N dangling bond (backed by two Si) near the interface of nitrided SiO2 on Si0.75Ge0.25(110) strained to Si, Si0.75Ge0.25 side of interface 2, d = 0.2 Å | r²SCAN (remark: one site in one model; shallow levels aren't counted; the defect moves or rebonds away from this site) | energetically favoured charge state with E_F at the top of the Si0.75Ge0.25 valence band 1 e | stable charge state for the Fermi level at the Si0.75Ge0.25 conduction band minimum 0.00 e
a Si dangling bond (backed by one Ge, one O and one Si) with added O near the interface of HfO2/SiO2 on Si0.75Ge0.25(001) strained to Si, 0.6 Å into the Si0.75Ge0.25 from interface 1, the upper (001) face of Si0.75Ge0.25 against SiO2 | TASK (remark: one site in one model; shallow levels aren't counted; a lower structure may be missing; the passivant also bonds to other atoms; the defect moves or rebonds away from this site) | energetically favoured charge state with E_F at the top of the Si0.75Ge0.25 valence band 1 e | stable charge state for the Fermi level at the Si0.75Ge0.25 conduction band minimum -1 e